Simulation summary

formula & symmetry & system & method & {136} Wulff area fraction [%] \\
\hline
CsTi24O6N21 & Cm & face: (1 3 6) & r2SCAN meta-GGA & 28 \\